First-principles data

* tetragonal CoPt4 in I4/m: r2SCAN+SOC DOS within ~0.4 eV of E_F 1.000 states/eV per atom, max. atomic spin moment m_s 2.219 μB, largest absolute orbital contribution to an atom's magnetic moment 0.053 μB
* Ta3Nb3C4 in Amm2: DFT (r2SCAN) DOS within ~0.4 eV of E_F 0.409 states/eV per atom, maximum phonon frequency at Γ (simulation cell) 558.4 1/cm, E_mix (ref. Nb3C2 and Ta3C2, both P4/mbm) 0.723 meV/atom
* SrAg2GaSn in C2: optPBE-vdW DOS within ~0.4 eV of E_F 0.434 states/eV per atom
* tetragonal ordered YCoSi0.75Ge0.25 in I4mm: DFT (r2SCAN) DOS within ~0.4 eV of E_F 0.694 states/eV per atom, maximum phonon frequency at Γ (simulation cell) 372.4 1/cm
* cubic ordered Cd0.75Hg0.25Se in Pm-3m: mBEEF DOS within ~0.4 eV of E_F 0.183 states/eV per atom
* rhombohedral Nb2Ta3V in R-3m: DFT (r2SCAN) DOS within ~0.4 eV of E_F 1.164 states/eV per atom, maximum phonon frequency at Γ (simulation cell) 317.3 1/cm, E_mix (ref. NbV2 and NbTa2, both Fd-3m) 1.602 meV/atom
* ScTiAl6 in Fm-3m: LAK DOS within ~0.4 eV of E_F 0.387 states/eV per atom
* rhombohedral Ga7P2Bi4Sb in R3m: SG4 DOS within ~0.4 eV of E_F 0.113 states/eV per atom
* orthorhombic Ti2NbCoIr2Al6 in Amm2: OFR2 DOS within ~0.4 eV of E_F 0.497 states/eV per atom, E_mix (ref. Ti3CoIr2Al6 and Nb3CoIr2Al6, both Cmmm) -11.72 meV/atom
* CoMnB in Fmmm: hybrid DFT (HSE06) DOS within ~0.4 eV of E_F 0.189 states/eV per atom, spin polarization near the Fermi level -0.05 %, max. atomic spin moment m_s 3.521 μB
* CuAu-I-type MnPt: hybrid DFT (HSE06) DOS within ~0.4 eV of E_F 0.245 states/eV per atom, max. atomic spin moment m_s 4.410 μB [experimental value: ordered moment 4.3 μB (tetragonal, for Mn, 290 K)]
* tetragonal Sc6CuAuIn4 in I4/mmm, (001)-plane biaxial strain: -1.5%: hybrid DFT (HSE06) DOS within ~0.4 eV of E_F 0.521 states/eV per atom, strain energy 2.811 meV/atom, ⟨σ_∥⟩ (tension positive) -1.291 GPa
* ZrPdPt7 in Fmm2: DFT (PBEsol) DOS within ~0.4 eV of E_F 0.832 states/eV per atom, Voigt–Reuss–Hill shear modulus 92.69 GPa, isotropic Young's modulus in the Voigt–Reuss–Hill (VRH) scheme 248.4 GPa, maximum phonon frequency at Γ (simulation cell) 213.2 1/cm, E_mix (ref. ZrPt8 and ZrPd8, both I4/mmm) -9.858 meV/atom, Poisson's ratio from the Hill-averaged bulk and shear moduli 0.340
* monoclinic La3Y3InGa2Ge3 in C2, (001)-plane biaxial strain: -3%: DFT (PBEsol) DOS within ~0.4 eV of E_F 0.711 states/eV per atom, strain energy 23.02 meV/atom, ⟨σ_∥⟩ (tension positive) -5.139 GPa
* triclinic Pd3Pt5In4 in P-1: SCAN+rVV10 DOS within ~0.4 eV of E_F 0.349 states/eV per atom
* TiZn in Pmma, on the lattice of TiAl: DFT (PBEsol) DOS within ~0.4 eV of E_F 1.008 states/eV per atom, orientationally averaged unscreened plasma frequency 3.468 eV, direction-averaged ρλ 12.29 10⁻¹⁶ Ω m²